DFT results

Q: What does r2SCAN with HSE06 band edges give for a N dopant on an O site in SrGeO3 (P-1, #2) (atomic position 2i: 0.31, 0.63, 0.67)?
A: The emission FWHM at room temperature for electron capture in charge state 0 is 0.68 eV.